* freestanding (101)-oriented ZrO2 thin film 6 cation layers thick, cut from the ferroelectric orthorhombic Pca2_1 phase, polar axis c, with 3 H2O taken up on each face and 1 × (H⁺ taken off on the positive face and H⁺ added on the negative face) per 37 Å² cell: one-shot HSE06 on r2SCAN+rVV10 orbitals and geometries (remark: not checked against measurements; sensitive to the arrangement of H; the k-mesh can miss a band edge) Eea relative to the bulk conduction-band edge (positively polarised face) 0.59 eV, Eea relative to the bulk conduction-band edge (negatively polarised face) 0.92 eV
* CHC(CF3)(O)O* on Ir(100): RPBE//rev-vdW-DF2 (remark: the same calculation in rev-vdW-DF2 missed its lab check) formation energy ΔEf with respect to gaseous CH4, H2O, HF and H2 7.16 eV